Calculations on TiVW (Imma, orthorhombic) with PET-OMat-S (machine-learned potential) yield a bulk modulus of 170 GPa.
Calculations on ordered Cd₀.₂₅Zn₀.₇₅Se₀.₇₅Te₀.₂₅ (Pmm2, orthorhombic) with Stillinger-Weber (force field) yield a bulk modulus of 67 GPa.